Simulation summary

When AgHS [Aem2] (+1.5% biaxial strain in the (100) plane) is calculated with evGW0@PBEsol, the theoretical lowest direct bandgap is 3.948 eV.